When (O2)PbF5 (P-1) is calculated with r2SCAN+rVV10, the width of the fully spin-polarized energy window below the VBM is 0.47 eV and the energy separation between the spin-up and spin-down conduction band minima is 0.58 eV. We ran r2SCAN+rVV10 on C14H8Mn2N12W (P-1) and found that its per-atom electron population of the occupied N(2p) states is 3.7, its normalized first moment of the occupied N 2p projected density of states about the VBM is -4.86 eV, its per-atom electron population of the occupied H(1s) states is 0.6 and its normalized first moment of the occupied H 1s projected density of states about the VBM is -7.87 eV. When Rb3Sr2NpS6 (C2/m) is calculated with r2SCAN+rVV10, the hole effective mass along the b axis is 3.6 m₀ and the hole effective mass at 2° from the a axis is 10 m₀. We ran r2SCAN+rVV10 on Ba2MnUTe5 (Cmc21) and found that its energy above the ground-state hull is 9 meV/atom, its atomisation energy per atom is 4.35 eV/atom, its mass per unit volume is 6.24 g/cm³ and its spin-orbit-corrected formation energy per atom is -1.411 eV/atom. We ran r²SCAN on CrPt12Ga3 (P4/mmm) and found that its cell volume per atom is 14.9 Å³/atom. We ran r²SCAN on Ba2Ni2Ga3 (C2/m) and found that its absorptive part of the interband relative permittivity at 0.5 eV is 61, its absorptive part of the interband relative permittivity at 0.75 eV is 37, its absorptive part of the interband relative permittivity at 1 eV is 24, its absorptive part of the interband relative permittivity at 1.25 eV is 19, its absorptive part of the interband relative permittivity at 1.5 eV is 20 and its absorptive part of the interband relative permittivity at 2 eV is 16. We ran r²SCAN on MgCu2Zn3 (Cmcm) and found that its width of the photon-energy range with hyperbolic dispersion is 0.00 eV and its average imaginary part of the interband relative permittivity (800–2500 nm) is 49. When YMg4Ni (Pmma) is calculated with r²SCAN, the density of states at the Fermi level is 0.50 per eV per atom. We ran r²SCAN on Ce2O(AsO4)2 (Cmce) and found that its shortest As–O bond length is 1.66 Å and its shortest Ce–O bond length is 2.07 Å. We ran r2SCAN+rVV10 on CsBa2SnS4Cl (I4/mcm) and found that its bulk modulus divided by modulus of rigidity is 1.61, its longitudinal speed of sound is 3.89 km/s, its transverse sound velocity is 2.27 km/s, its average speed of sound is 2.52 km/s, its θD is 241 K and its κ_min is 0.49 W m⁻¹ K⁻¹. When Cs2HgZn2Se4 (C2/m) is calculated with r2SCAN+rVV10 shifted to the HSE06 gap, the long-wavelength refractive index is 2.40, the electronic part of the relative permittivity (εel) is 5.76, the refractive index n (λ = 589 nm) is 2.61, the long-wavelength refractive-index anisotropy is 0.195, the birefringence Δn at 589 nm is 0.269 and the energy at which direct absorption first reaches 1 per micrometre is 2.50 eV. We ran r²SCAN on V6MnFe (Pm-3) and found that its Drude plasma energy ħΩ_p is 3.47 eV, its rms band velocity at the Fermi level is 2.80 ×10⁵ m/s, its bulk resistivity × electron mean free path is 12.5 ×10⁻¹⁶ Ω m² and its spin polarization P of the electric current is 30 %. We ran r²SCAN on ZnTa2N4 (Fd-3m) and found that its dE_g/dP is -7.0 meV/GPa, its computed slope of Eg versus the natural logarithm of volume is 1.56 eV, its computed aV (lowest direct gap) is 1.56 eV and its inverse volume compressibility is 223 GPa. We ran r²SCAN on Nb8W2Mo (C2/m) and found that its elastic constant C46 is -32.5 GPa. When LaMnCuP2 (I-4m2) is calculated with r²SCAN, the mean Bader charge on lanthanum atoms is 1.63 e, the mean Bader charge on manganese atoms is 0.82 e, the mean Bader charge on copper atoms is 0.15 e and the mean Bader charge on phosphorus atoms is -1.30 e. When MnGa2Se3S (P1) is calculated with r²SCAN, the effective mass of holes at an angle of 14° to [011] is 0.76 m₀, the hole effective mass at 25° from the a* axis is 2.2 m₀ and the effective mass of holes at an angle of 8° to [1−11] is 9.9 m₀.